{"formula": "MnAg8", "sg": "#139", "xc": "BEEF-vdW", "magnetic moment [μB/atom]": 0.47}
{"formula": "CrPO5", "sg": "#85", "xc": "rVV10", "magnetic moment [μB/atom]": 0.14}
{"formula": "TaMn2Si", "sg": "#225", "xc": "PBEsol+SOC", "magnetic moment [μB/atom]": 0.24}
{"formula": "Zr3RuFe2", "sg": "#123", "xc": "DFT (PBEsol)", "magnetic moment [μB/atom]": 0.05}
{"formula": "Fe2Pt2PdNi2", "sg": "#12", "xc": "r2SCAN+rVV10", "magnetic moment [μB/atom]": 1.25}
{"formula": "BaSrRu2Te2O12", "sg": "#5", "xc": "mBEEF", "magnetic moment [μB/atom]": 0.22}
{"formula": "U2SbAsSe2 (010)", "sg": "#11", "case": "film 6.0 angstroms in thickness", "xc": "DFT (PBEsol)", "magnetic moment [μB/atom]": 0.78}
{"formula": "Co6AlAgCu6", "sg": "#6", "xc": "v2-sregTM", "magnetic moment [μB/atom]": 0.72}